PBEsol predicts that a neutral I vacancy (site 2 of 2) in Rb4AuI2Cl (P2/m) (32-atom cell) has a computed widest gap near the Fermi level of 2.802 eV and a computed gap between filled and empty levels of 0.000 eV. r²SCAN predicts that a neutral In vacancy in InAl2BN4 (P-42m, no. 111) (periodic cell with 32 atoms) has a net spin moment of the cell of 3 μB and a largest spin moment on one atom of 0.477 μB. HISS gives the (110) surface of La2PdAl2 (C2/m) (8.4 Å film) a density of states within about 0.2 eV of the Fermi level of 0.557 states/eV per atom. r²SCAN predicts that the (100) surface of YPd3Au4 (I4/mmm) (6.1 Å film) has a work function of 4.65 eV. PET-OMAD-S (machine-learned potential) predicts that YRh2B2C(100) (I4/mmm, no. 139) (9.4 Å thick) has a surface energy of 1.97 J/m2. HSE06 gives Ag3AsSe4 (P-43m, no. 215) a density of states within about 0.4 eV of the Fermi level of 0.272 states/eV per atom. r2SCAN+SOC gives V2Mo (I4/mmm, no. 139) a density of states within about 0.2 eV of the Fermi level of 1.176 states/eV per atom and a mean Fermi velocity of 3.991 10⁵ m/s. PET-OMat-S (machine-learned potential) gives Ti3ZnAl2(101) (P4/mmm, no. 123) (10.8 Å thick) a surface energy of 1.85 J/m2. r²SCAN predicts that a substitutional Ir dopant in iron (Fe) (Fm-3m, no. 225) (1 out of 27) (remark: doubtful: the cells may be in different spin or electronic states, so their differences needn't come from the stated change) has a net spin moment of the cell of 70.83 μB. SCAN+rVV10 predicts that VFe2S4 (Pm, no. 6) has a density of states within about 0.4 eV of the Fermi level of 0.582 states/eV per atom. r²SCAN predicts that Re substituting for Hg in cinnabar-type HgSe (P3221) (1 in 12) has a lattice constant c of 10.13 Å, a mean distance from the doped site to its 2 nearest neighbours of 2.484 Å and a change in volume per atom of -5.136 %. SevenNet-0 (machine-learned potential) predicts that Co4Ni6CuRu (I4/mmm, no. 139) has an energy of formation of 0.11 eV/atom.